Calculated properties

Mg4 Zn3 (space group R-3, rhombohedral) by DFT-r2SCAN -> real relative permittivity (n² − k²) at 633 nm -24, dielectric loss factor ε″ at 633 nm wavelength 18
N1 P2 Zr6 (space group C2/m, monoclinic) by DFT-r2SCAN -> real relative permittivity (n² − k²) at 633 nm 3.8, dielectric loss factor ε″ at 633 nm wavelength 22
NiTi6N3 (space group P21/m) by DFT-r2SCAN -> real relative permittivity (n² − k²) at 633 nm 2.0, dielectric loss factor ε″ at 633 nm wavelength 20
Sc5HfPd6 (space group Immm) by DFT-r2SCAN -> real relative permittivity (n² − k²) at 633 nm -5.0, dielectric loss factor ε″ at 633 nm wavelength 5.8
In3 Ni2 Zr3 (space group P-62m, hexagonal) by DFT-r2SCAN -> real relative permittivity (n² − k²) at 633 nm 3.0, dielectric loss factor ε″ at 633 nm wavelength 22
Au3 Ge2 (space group Cmcm, orthorhombic) by DFT-r2SCAN -> real relative permittivity (n² − k²) at 633 nm -20, dielectric loss factor ε″ at 633 nm wavelength 25
MoRh2Pt2 (space group C2/m) by DFT-r2SCAN -> real relative permittivity (n² − k²) at 633 nm -17, dielectric loss factor ε″ at 633 nm wavelength 53
Zr2Pt2Ge (space group P4/mbm) by DFT-r2SCAN -> real relative permittivity (n² − k²) at 633 nm 2.7, dielectric loss factor ε″ at 633 nm wavelength 27
Ag6 Au1 Ga1 (space group P4/mmm, tetragonal) by DFT-r2SCAN -> real relative permittivity (n² − k²) at 633 nm -22, dielectric loss factor ε″ at 633 nm wavelength 7.9
Au2 Pt1 Sn4 (space group C2/m, monoclinic) by DFT-r2SCAN -> real relative permittivity (n² − k²) at 633 nm -11, dielectric loss factor ε″ at 633 nm wavelength 26
Ca1 Ge1 N1 Ru2 (space group Cmcm, orthorhombic) by DFT-r2SCAN -> real relative permittivity (n² − k²) at 633 nm 3.6, dielectric loss factor ε″ at 633 nm wavelength 25
CaPd4SnP2 (space group P4/mmm) by DFT-r2SCAN -> real relative permittivity (n² − k²) at 633 nm -6.4, dielectric loss factor ε″ at 633 nm wavelength 12
C14H16AuS6 (space group P-1, triclinic) by r²SCAN+rVV10 -> real relative permittivity (n² − k²) at 633 nm 4.2, dielectric loss factor ε″ at 633 nm wavelength 0.15
Cu1 Mg1 Pt1 Ti1 (space group F-43m, cubic) by DFT-r2SCAN -> real relative permittivity (n² − k²) at 633 nm -2.8, dielectric loss factor ε″ at 633 nm wavelength 18
Zr2InGa2 (space group P4/mbm) by DFT-r2SCAN -> real relative permittivity (n² − k²) at 633 nm 7.4, dielectric loss factor ε″ at 633 nm wavelength 21
Ir1 Ru1 Sn1 Zr1 (space group I-4m2, tetragonal) by DFT-r2SCAN -> real relative permittivity (n² − k²) at 633 nm 19, dielectric loss factor ε″ at 633 nm wavelength 20
SrAgGe (space group P-6m2) by DFT-r2SCAN -> real relative permittivity (n² − k²) at 633 nm 16, dielectric loss factor ε″ at 633 nm wavelength 15
N1 O3 Ti4 (space group Pm-3m, cubic) by DFT-r2SCAN -> real relative permittivity (n² − k²) at 633 nm -18, dielectric loss factor ε″ at 633 nm wavelength 9.2
Ca4 Ge1 Sb1 (space group P4/mmm, tetragonal) by DFT-r2SCAN -> real relative permittivity (n² − k²) at 633 nm 8.6, dielectric loss factor ε″ at 633 nm wavelength 3.7
Mg1 Sn4 Sr2 Zn3 (space group P-4m2, tetragonal) by DFT-r2SCAN -> real relative permittivity (n² − k²) at 633 nm 11, dielectric loss factor ε″ at 633 nm wavelength 22
Ge3 La2 Ru1 (space group Fmmm, orthorhombic) by DFT-r2SCAN -> real relative permittivity (n² − k²) at 633 nm 4.2, dielectric loss factor ε″ at 633 nm wavelength 17
ScPtCu2 (space group Pmmn) by DFT-r2SCAN -> real relative permittivity (n² − k²) at 633 nm 7.0, dielectric loss factor ε″ at 633 nm wavelength 17
N2 P1 Ti4 (space group Cmcm, orthorhombic) by DFT-r2SCAN -> real relative permittivity (n² − k²) at 633 nm -4.4, dielectric loss factor ε″ at 633 nm wavelength 23
C2 La6 N1 Se3 (space group C2/m, monoclinic) by DFT-r2SCAN -> real relative permittivity (n² − k²) at 633 nm 5.4, dielectric loss factor ε″ at 633 nm wavelength 4.4
Cr1 Sc1 Zn4 (space group F-43m, cubic) by DFT-r2SCAN -> real relative permittivity (n² − k²) at 633 nm 1.3, dielectric loss factor ε″ at 633 nm wavelength 31
Co3 Pt1 Sc4 (space group R-3m, rhombohedral) by DFT-r2SCAN -> real relative permittivity (n² − k²) at 633 nm 5.1, dielectric loss factor ε″ at 633 nm wavelength 20
Cu1 Fe2 Pt1 (space group P4/mmm, tetragonal) by DFT-r2SCAN -> real relative permittivity (n² − k²) at 633 nm -9.3, dielectric loss factor ε″ at 633 nm wavelength 23
Ga4 La1 Rh1 (space group Cmcm, orthorhombic) by DFT-r2SCAN -> real relative permittivity (n² − k²) at 633 nm -8.0, dielectric loss factor ε″ at 633 nm wavelength 23
ScZrPtZn (space group Pmmm) by DFT-r2SCAN -> real relative permittivity (n² − k²) at 633 nm -4.3, dielectric loss factor ε″ at 633 nm wavelength 16
Bi1 La1 Si1 (space group Cmcm, orthorhombic) by r²SCAN+rVV10 -> real relative permittivity (n² − k²) at 633 nm 2.0, dielectric loss factor ε″ at 633 nm wavelength 16
Pt5 Y3 (space group Cmmm, orthorhombic) by DFT-r2SCAN -> real relative permittivity (n² − k²) at 633 nm -5.8, dielectric loss factor ε″ at 633 nm wavelength 19
SRO (space group R-3c, rhombohedral) by DFT-r2SCAN -> real relative permittivity (n² − k²) at 633 nm 2.6, dielectric loss factor ε″ at 633 nm wavelength 3.7